wurtzite gallium nitride in P6_3mc, no. 186, S(N)-V(Ga), charge -2, Cs symmetry, local vibrational mode: the 3rd highest of 4, in a phonon gap
functional: r²SCAN
remark: its lab check passed, but had no case like this
Δω_harm (³²S → ³⁴S, defect S atom): -5.3 cm^-1

monoclinic ZrO2 in P21/c, Mg on Zr's site next to N on O's site, charge 0, at a 3-fold site of O, C1 symmetry, local vibrational mode: the only one, mainly a stretch of O-N
functional: r²SCAN
remark: its lab check passed, but had no case like this
harmonic ¹⁴N → ¹⁵N isotope shift for the defect N atom: -19.4 cm^-1
¹⁶O → ¹⁸O isotope shift of the harmonic frequency for an O atom 1.38 Å from the defect N atom: -25.6 cm^-1

monoclinic hafnium oxide in P2_1/c, no. 14, Al(Hf)-S(O), charge +3, at a 3-fold site of O, C1 symmetry, local vibrational mode: the 2nd highest of 2, mainly a stretch of O-S
functional: r²SCAN
remark: its lab check passed, but had no case like this; may lie within the host's longitudinal optical band
Δω_harm (³²S → ³⁴S, defect S atom): -6.5 cm^-1

quartz-type germanium dioxide, Si(Ge)-Si(Ge), charge 0, C1 symmetry, local vibrational mode: the 8th highest of 16, in a phonon gap
functional: r²SCAN
remark: its lab check passed, but had no case like this
Δω_harm (²⁸Si → ³⁰Si, both defect Si atoms): -8.0 cm^-1
¹⁶O → ¹⁸O isotope shift of the harmonic frequency for an O atom 1.63 Å from the defect Si atom: -8.5 cm^-1

2H-tungsten disulfide, N(S)-Ta(W), 2H polytype, at the measured lattice, charge -1, Cs symmetry, local vibrational mode: the 2nd highest of 4, mainly a stretch of Ta-N
functional: r²SCAN
harmonic ¹⁴N → ¹⁵N isotope shift for the defect N atom: -19.5 cm^-1

zinc blende SiGe, P(Ge)-F(i), an ordered alloy, charge 0, C3v symmetry, local vibrational mode: the highest of 5, mainly a stretch of Si-F
functional: r²SCAN
²⁸Si→³⁰Si isotope shift of the harmonic frequency for one Si atom 1.76 Å from the defect's F: -4.3 cm^-1

zinc blende boron arsenide, V(B)-H(i), charge -2, nearly C3v symmetry, local vibrational mode: the only one, mainly a stretch of As-H
functional: r²SCAN
remark: the structure may be metastable in r2SCAN; may depend on the cell's size and k-points
harmonic frequency shift on replacing the defect's hydrogen with deuterium: -580.7 cm^-1
harmonic isotopic frequency ratio ω_H/ωD (D substituted for the H atom of the defect): 1.404

HZO in Pc, no. 7, C(O)-La(Zr), polar orthorhombic phase, Hf and Zr in alternate (001) planes, charge -1, at a 4-fold site of O, C1 symmetry, local vibrational mode: the only one, an asymmetric Hf-C-Zr stretch
functional: r²SCAN
remark: its lab check passed, but had no case like this
¹²C→¹³C isotope shift of the harmonic frequency for the defect's C atom: -29.1 cm^-1

rock salt magnesium oxide, Al(Mg)-H(i), charge 0, Cs symmetry, local vibrational mode: the 3rd highest of 4
functional: r²SCAN
harmonic frequency shift on replacing the defect's hydrogen with deuterium: -410.1 cm^-1
harmonic isotopic frequency ratio ω_H/ωD (D substituted for the H atom of the defect): 1.377
¹⁶O → ¹⁸O isotope shift of the harmonic frequency for an O atom 1.79 Å from the defect Al atom: -2.1 cm^-1

hexagonal La2O3 in P-3m1, interstitial O next to interstitial O, charge -2, at a 6-fold site of O, C1 symmetry, local vibrational mode: the 3rd highest of 6
functional: r²SCAN
remark: its lab check passed, but had no case like this; may lie within the host's longitudinal optical band
harmonic isotopic frequency shift on replacing ¹⁶O with ¹⁸O at both O sites of the defect: -3.8 cm^-1

zircon-type hafnium silicate, B(Si)-Y(Hf), charge 0, Cs symmetry, local vibrational mode: the 3rd highest of 3, in a phonon gap
functional: r²SCAN
remark: its lab check passed, but had no case like this
Δω_harm (¹¹B→¹⁰B at defect B): 7.9 cm^-1

3C-silicon carbide, C(Si)-C(Si), 3C polytype, charge +2, Cs symmetry, local vibrational mode: the 3rd highest of 6
functional: r²SCAN
remark: the structure may be metastable in r2SCAN; may lie within the host's longitudinal optical band
Δω_harm (¹²C→¹³C at both defect C atoms): -20.0 cm^-1